Calculated properties

r2SCAN+rVV10 run on a free-standing (110) film of 8 cation layers cut from polar orthorhombic (Pca21) Hf0.5Zr0.5O2, polar axis c, Hf and Zr in alternate planes, with 1 × (O added as a peroxide) on each face per 37 Å² cell (remark: the same calculation in HSE06 missed its lab check; the k-mesh can miss a band edge) finished: IP (bulk VBM, average of both sides) = 7.40 eV
one-shot HSE06 on r2SCAN+rVV10 orbitals and geometries run on a free-standing (112) film of 8 cation layers cut from tetragonal (P42/nmc) HfO2, indexed on a 3.6 × 3.6 × 5.2 Å cell, at +3% biaxial strain, bare (remark: not checked against measurements; it may have no barrier to the lower form; only metastable; the k-mesh can miss a band edge) finished: average ionization potential of the two surfaces = 6.70 eV, mean of the top- and bottom-surface EAs = 1.44 eV, theoretical band gap (counting any surface states) = 5.25 eV